Simulation summary

We ran r2SCAN+rVV10 on a single Cu adatom at a close-packed step of Pd(100) (remark: this method missed its lab check on metal adatoms; the slab's magnetism may be an artefact) and found that its E_ad at the lower side of the step edge (isolated-atom reference, negative = stable) is -4.101 eV.

When a single Sn adatom at an A step (with a square microfacet) of Ru(0001) is calculated with RPBE (remark: the same calculation in r2SCAN+rVV10 missed its lab check on metal adatoms), the E_ad at the lower side of the step edge (isolated-atom reference, negative = stable) is -4.766 eV.

We ran RPBE on a single Sb adatom at a close-packed step of Au(100) (remark: not checked against measurements) and found that its E_ad at the lower side of the step edge (isolated-atom reference, negative = stable) is -2.936 eV.

We ran RPBE on a single Zn adatom at a close-packed step of Ni(100) (remark: the same calculation in r2SCAN+rVV10 missed its lab check on metal adatoms) and found that its E_ad at the lower side of the step edge (isolated-atom reference, negative = stable) is -1.644 eV.

We ran PBEsol on a single Zn adatom at an A step (with a square microfacet) of Cu(111) (remark: the same calculation in r2SCAN+rVV10 missed its lab check on metal adatoms) and found that its E_ad at the lower side of the step edge (isolated-atom reference, negative = stable) is -1.971 eV.